Computed values

| Compound | Space group | Method | Result |
|---|---|---|---|
| ZrRuSi | Pnma, no. 62 | PBEsol | shear modulus (VRH average) 82.33 GPa; Hill Young's modulus EH 216.7 GPa; isotropic Poisson ratio (VRH) 0.316; longitudinal wave speed cL in a polycrystal 6.302 km s⁻¹; transverse sound velocity vt of the polycrystalline aggregate 3.268 km s⁻¹; Debye temperature ΘD from the average sound velocity 433.8 K |
| Zr4N | Pm-3m, no. 221 | PET-OMat-S (machine-learned potential) | shear modulus (VRH average) 57.16 GPa; Hill Young's modulus EH 149.4 GPa; elastic tensor component C11 189.9 GPa; elastic tensor component C12 98.21 GPa; elastic tensor component C44 66.26 GPa; isotropic Poisson ratio (VRH) 0.307 |